crystal	symmetry	method	result
Ba₂CaYTe₄	P2/m	r2SCAN+rVV10	rigidity modulus 24.4 GPa; elastic modulus (E) 61.5 GPa; Poisson's ratio 0.26; density ρ 5.30 g cm⁻³; bulk modulus (K) 42.4 GPa; Ranganathan–Ostoja-Starzewski anisotropy index 1.7
ScNiPt₄Ga₂	P4/mmm	r²SCAN	bulk modulus 197 GPa